Simulation summary

compound; space group; case; functional; hole mass (harmonic mean over directions) [m_e]
YScIn2N4; Fmmm; +3% uniaxial strain along [010]; LDA; 0.471